Compound & Symmetry & Method & Remark & ΔE$_{f}$ [eV/atom] \\
\hline
Rh-Ga compound Rh$_{3}$Ga & Pm-3m & r²SCAN & - & -0.28 \\
indium palladium bismuth antimonide InPd$_{4}$BiSb$_{2}$ & Imm2 & DFT-LDA & doubtful: it includes the strain energy of another functional's geometry & -0.42 \\
Mo$_{4}$Ta$_{2}$B$_{3}$C & Amm2 & rev-vdW-DF2 & doubtful: it includes the strain energy of another functional's geometry & -0.28 \\
Ag8SbAsP & C2 & HSE & doubtful: it includes the strain energy of another functional's geometry & 0.08 \\
Sc2RuIr & Fm-3m & GGA-PBEsol & - & -0.80 \\
lanthanum yttrium oxide LaYO$_{3}$ & Pmn2$_{1}$ & GGA-PBEsol & - & -3.47 \\
Sr-Ru-Sn compound SrRuSn$_{3}$ & I4mm & HSE & doubtful: it includes the strain energy of another functional's geometry & -0.37 \\
Ba-Pt-Pd-Au compound Ba$_{3}$PtPd$_{4}$Au$_{4}$ & P2 & HSE & - & -0.66 \\